Simulation summary

Zn3FeTe4 (space group P-4m2)
functional: HSE
theoretical lowest direct bandgap: 2.16 eV

KAg$_{6}$F$_{3}$ (space group R$\bar{3}$m)
functional: r²SCAN
V/N: 18 A^3/atom

GdRu4Ge4Sb2 (space group I-42m)
functional: r²SCAN
maximum local magnetic moment: 7.06 μB
J$_{s}$: 0.00 T
magnitude of the spin polarisation of the Fermi-level density of states: 0.0 %
energy of the lowest non-ferromagnetic order relative to the ferromagnetic state: -1 meV per magnetic atom

HSiBO$_{3}$ (space group R3)
functional: r²SCAN
mass per unit volume: 0.86 g/cm^3
signed distance to the hull of all other phases (positive above): 73 meV atom⁻¹
cohesive energy E$_{c}$: 5.77 eV atom⁻¹